LDA gives ZnSiSe (P3m1) (at 1 GPa) a density of states within about 0.2 eV of the Fermi level of 0.311 states/eV per atom and a mean Fermi velocity of 8.884 10⁵ m/s. r2SCAN predicts that Te (Pm-3m) (at 3 GPa) has a density of states within about 0.2 eV of the Fermi level of 0.509 states/eV per atom and a mean Fermi velocity of 16.87 10⁵ m/s.